* single iridium adatom on copper (110) subjected to 1.5% in-plane biaxial compression: transition-state theory on RPBE with r2SCAN+rVV10's prefactor (remark: not checked against measurements; the adatom is metastable, as it's lower once it enters or rearranges the surface; the prefactor is assumed, and may be tenfold off) exchange rate per path with a surface atom at 25 °C 3.8e+09 s⁻¹, exchange rate per path with a surface atom at 100 °C 1.5e+10 s⁻¹, exchange rate per path with a surface atom at 250 °C 7.6e+10 s⁻¹, exchange rate per path with a surface atom at 400 °C 1.8e+11 s⁻¹
* single Mo adatom on W(110) with Co in a quarter of its top layer: transition-state theory on RPBE with PBEsol's prefactor (remark: not checked against measurements; the added element's arrangement is assumed; the prefactor is assumed, and may be tenfold off) exchange rate per path with a surface atom at 25 °C 9.5e-17 s⁻¹, exchange rate per path with a surface atom at 100 °C 5.1e-11 s⁻¹, exchange rate per path with a surface atom at 250 °C 0.00018 s⁻¹, exchange rate per path with a surface atom at 400 °C 0.73 s⁻¹